HSE06@PBE predicts that Ba4STe3 [Pm-3m] has a theoretical band gap E_g of 2.4 eV.